Relaxed structures from a DFT study of the ligand transfer F* + SiCl3(CH3) → Cl* + SiFCl2(CH3), which hands Cl to the added Zr atom (originally bonded to 6 F) on β-ZrF4(100) with one added ZrF4 unit

They can include metastable forms and reference structures, such as a clean host or a free molecule. Learned potentials proposed many of the starting structures, and made any amorphous part.

A slab (CCl3F132H3SiZr33), relaxed in r2SCAN+rVV10 with the first 54 atoms held:
173
Lattice="12.5928 0 0 3.1541 12.1914 0 0 0 32.5" pbc="T T F"
F 8.293 0.229 6.013
F 3.203 1.425 6
F 3.574 6.325 6.014
F 11.076 7.521 6
F 10.513 4.226 6.604
F 6.764 6.041 6.618
F 5.794 10.322 6.604
F 14.638 12.137 6.618
F 1.495 4.386 6.896
F 9.369 10.482 6.896
F 5.878 0.895 7.079
F 13.751 6.991 7.079
F 4.005 3.724 7.285
F 11.879 9.819 7.285
Zr 4.113 1.719 7.613
Zr 2.83 5.574 7.57
Zr 11.987 7.815 7.613
Zr 10.704 11.67 7.57
F 10.845 2.102 8.087
F 6.126 8.197 8.088
F 8.74 5.354 8.188
F 4.021 11.45 8.188
F 11.486 5.972 8.32
F 6.767 12.068 8.32
F 4.787 5.819 8.4
F 12.66 11.915 8.4
Zr 11.532 0.152 8.48
Zr 10.416 4.125 8.471
Zr 6.812 6.248 8.48
Zr 5.697 10.221 8.471
F 7.436 0.999 9.049
F 2.662 2.151 9
F 2.717 7.094 9.049
F 10.536 8.247 9.001
F 0.376 1.393 9.327
F 5.309 2.244 9.284
F 8.855 3.015 9.265
F 12.305 3.808 9.312
F 6.688 4.335 9.289
F 8.249 7.488 9.327
F 13.182 8.34 9.285
F 4.135 9.111 9.265
F 7.586 9.904 9.312
F 14.561 10.431 9.289
F 2.225 4.56 9.396
F 10.1 10.656 9.396
F 10.72 0.757 10.428
Zr 7.088 2.545 10.386
Zr 1.327 2.974 10.4
F 10.132 5.055 10.414
F 6.001 6.853 10.428
Zr 2.369 8.641 10.386
Zr 9.201 9.069 10.4
F 5.413 11.15 10.414
F 14.044 7.052 11.42
F 11.028 9.448 11.407
F 6.178 0.979 11.451
F 1.846 1.197 11.453
F 8.636 1.621 11.485
F 3.109 3.37 11.474
F 8.04 4.028 11.466
F 9.708 7.303 11.463
F 3.921 7.737 11.509
F 7.55 8.556 11.548
F 3.324 10.14 11.468
F 8.675 10.731 11.546
F 12.291 2.451 11.57
F 5.623 3.494 11.552
F 13.412 4.632 11.557
F 13.523 9.568 11.591
F 12.226 0.092 12.345
Zr 9.383 5.384 12.34
F 7.493 6.169 12.311
Zr 4.67 11.485 12.343
Zr 10.604 1.461 12.364
F 10.304 3.479 12.369
Zr 5.897 7.559 12.368
F 5.586 9.592 12.409
F 5.086 5.701 12.804
F 11.39 5.689 12.765
F 6.674 11.811 12.769
F 12.999 11.777 12.783
F 10.593 11.349 12.998
Zr 12.138 9.926 13.143
F 4.611 1.796 13.21
Zr 4.299 3.812 13.161
F 2.683 5.193 13.206
Zr 13.39 6.001 13.167
F 12.434 7.897 13.209
Zr 8.69 12.092 13.172
F 2.217 7.467 13.802
F 10.376 9.02 13.783
F 2.585 2.816 13.92
F 1.492 0.61 13.979
F 6.899 1.252 14.019
F 9.284 1.782 13.972
F 6.256 3.647 14.044
F 13.028 4.033 14.023
F 8.661 4.31 14.008
F 9.365 6.705 13.981
F 4.65 7.932 14.04
F 7.156 7.896 14.026
F 8.337 10.219 14.042
F 11.794 1.826 14.088
F 3.886 10.393 14.052
F 13.985 9.778 14.155
Zr 0.979 2.325 15.095
Zr 7.829 2.737 15.133
F 4.155 4.416 15.121
F 12.898 6.259 15.11
Zr 8.9 8.422 15.093
Zr 3.055 8.786 15.088
F 11.815 10.768 15.113
F 4.931 0.217 15.173
F 10.808 7.737 15.81
F 2.704 1.45 16.147
F 9.61 3.089 16.129
F 3.495 6.903 16.052
F 7.281 9.191 16.148
F 0.294 0.703 16.249
F 8.166 0.917 16.239
F 1.903 3.813 16.229
F 14.005 8.229 16.217
F 6.085 2.318 16.304
F 9.714 9.995 16.274
F 7.505 4.383 16.388
F 4.66 9.123 16.445
F 15.157 10.377 16.396
F 12.157 3.07 16.452
F 8.374 6.961 16.466
Zr 3.346 5.1 17.04
Zr 4.531 1.18 17.065
F 5.419 5.459 17.076
Zr 11.184 11.198 17.093
F 13.23 11.818 17.125
F 11.497 5.411 17.225
Zr 12.386 7.254 17.153
F 6.792 11.469 17.223
F 12.188 9.461 17.264
F 14.078 5.932 17.372
F 6.253 0.01 17.541
F 4.038 3.17 17.487
Zr 15.15 11.836 17.808
Zr 10.709 3.545 17.932
Zr 7.292 5.787 17.924
Zr 6.082 9.664 17.859
F 6.205 7.579 17.954
F 4.447 11.152 18.097
F 9.214 5.017 18.165
F 10.57 7.643 18.245
F 11.64 1.536 18.394
F 7.991 9.469 18.567
F 9.249 2.524 18.658
F 10.432 10.194 18.836
F 4.245 1.072 18.929
F 3.541 5.399 18.888
F 13.039 7.64 18.885
F 8.652 0.031 19.085
F 6.722 4.667 19.319
F 8.197 7.037 19.402
F 11.627 3.969 19.531
F 14.632 11.118 19.48
F 5.565 9.465 19.662
Zr 9.524 8.571 19.808
Si 8.507 0.21 20.722
Cl 6.597 0.777 20.978
H 10.735 1.164 20.967
H 9.477 2.412 21.098
F 8.742 9.665 21.136
Cl 10.732 7.235 21.318
C 9.743 1.39 21.36
Cl 11.983 10.539 21.46
H 9.776 1.296 22.447
